Cr5B3 [I4/mcm] (r2SCAN-relaxed structure) was studied in PBEsol, where its average carrier speed at the Fermi level equals 3.18 ×10⁵ m/s.